Crystal & Space group & Theory & Remark & Result \\
\hline
MnCo2Al & Fm-3m & HISS & doubtful & lowest optical phonon at the zone centre (negative if imaginary) 185.9 cm⁻¹ \\
KAlSe2O8 & C2/m & PBEsol & - & lowest optical phonon at the zone centre (negative if imaginary) 49.77 cm⁻¹; mean electronic relative permittivity 2.763; long-wavelength refractive index (mean over directions) 1.662 \\